Compound & Symmetry & Method & Remark & Average electron effective mass [mₑ] \\
\hline
C₅H₈S₃ & C2/c & TASK & - & 2.69 \\
Al₅InP₅Sb & Cm & PBEsol & doubtful & 0.33 \\